DFT results

With DFT (PBEsol), we obtain for a (110)-oriented slab of KHg$_{2}$ (~11 Å thick, outermost Hg replaced by In) a density of states within about 0.2 eV of the Fermi energy of 0.566 states/eV per atom.
Calculations on hcp Pb (P63/mmc) with SCAN yield a density of states within about 0.2 eV of the Fermi energy of 0.559 states/eV per atom.
With DFT (PBE), we obtain for the (100) surface plane of tetragonal CoPdNi (I4mm) (t$_{film}$ = 3.9 Å) a density of states within about 0.2 eV of the Fermi energy of 1.359 states/eV per atom, a spin polarisation in the vicinity of the Fermi level of -70.86 % and a max. atomic spin moment m$_{s}$ of 1.986 μB.
With rSCAN, we obtain for the (110) surface of WMoSi4 (Cmme) (7.8 Å film) a density of states within about 0.2 eV of the Fermi energy of 0.397 states/eV per atom.
Calculations on rhombohedral RuRh (R$\bar{3}$m) with PW91 yield a density of states within about 0.2 eV of the Fermi energy of 0.995 states/eV per atom and a mean Fermi velocity ⟨v$_{F}$⟩ of 6.253 10⁵ m/s.
Calculations on a two-dimensional (2D) nanosheet of orthorhombic argentic fluoride (1L) with PBE+D3 yield a density of states within about 0.2 eV of the Fermi energy of 0.834 states/eV per atom.
With DFT-LDA, we obtain for a two-dimensional (2D) nanosheet of trigonal VTeSe (P3m1) (1L) (remark: doubtful) a density of states within about 0.2 eV of the Fermi energy of 0.704 states/eV per atom and a spin polarisation in the vicinity of the Fermi level of -4.73 %.
With DFT (PBEsol), we obtain for rhombohedral InAlAsSb (R3m) a density of states within about 0.2 eV of the Fermi energy of 0.446 states/eV per atom and a mean Fermi velocity ⟨v$_{F}$⟩ of 8.066 10⁵ m/s.
Calculations on the (11$\bar{2}$0) surface plane of trigonal Co$_{2}$Pd (P$\bar{3}$m1) (t$_{film}$ = 6.6 Å) with RPBE yield a density of states within about 0.2 eV of the Fermi energy of 1.051 states/eV per atom, a spin polarisation in the vicinity of the Fermi level of -68.53 % and a max. atomic spin moment m$_{s}$ of 2.002 μB.
Calculations on the (11$\bar{2}$0) surface plane of hexagonal TaCrC$_{2}$ (P$\bar{6}$m2) (t$_{film}$ = 7.2 Å) with PW91 (remark: doubtful) yield a density of states within about 0.2 eV of the Fermi energy of 0.974 states/eV per atom.
Calculations on the (010) surface plane of MoO2-type technetium(IV) oxide (t$_{film}$ = 4.8 Å) with DFT (PBEsol) yield a density of states within about 0.2 eV of the Fermi energy of 0.479 states/eV per atom.
With DFT (PBE), we obtain for the (100) surface plane of MnP-type nickel monosilicide (Pnma) (t$_{film}$ = 7.6 Å) (remark: doubtful: the average over energy may be far from the value at the Fermi level itself, and can even change the other way) a density of states within about 0.2 eV of the Fermi energy of 0.557 states/eV per atom.